Within r2SCAN+SOC, Ir3Ge (I4/mcm, tetragonal) is found to have a mean atomic volume of 14 Å3/atom. Within r2SCAN, Pt2SiGe2 (Cm, monoclinic) is found to have a mean atomic volume of 18 Å3/atom. Within PBEsol, HgPb2STe2 (Imm2, orthorhombic) is found to have a mean atomic volume of 29 Å3/atom. NbTiMoS6 (P3m1) was studied in HSE06+D3(BJ), where its mean atomic volume equals 17 Å3/atom. Within HSE06, RuPSe (P2_1/c, monoclinic) (P = 6 GPa) is found to have a mean atomic volume of 16 Å3/atom. GeSi5 (Imm2, orthorhombic) (-2.25% axial strain in the [010] direction) was studied in GFN1-xTB (tight binding), where its mean atomic volume equals 22 Å3/atom. Within PBEsol, Ga3P2Sb (P3m1) is found to have a mean atomic volume of 23 Å3/atom. Within PET-OMAD-S (machine-learned potential), InCuHf (Immm, orthorhombic) is found to have a mean atomic volume of 18 Å3/atom. Within BEEF-vdW, Zn2ScPd3 (P4/mmm) is found to have a mean atomic volume of 16 Å3/atom. AlAg2Cu2 (I4/mmm, tetragonal) was studied in HSE06, where its mean atomic volume equals 15 Å3/atom. In3Au2CuNi3Pd3 (P-1, triclinic) was studied in SevenNet-0 (machine-learned potential) (remark: doubtful: it relaxed to a cell whose proportions differ from the given one's by over 8%), where its mean atomic volume equals 16 Å3/atom. Within r2SCAN, ZnCd5S6 (P3m1, trigonal) is found to have a mean atomic volume of 24 Å3/atom.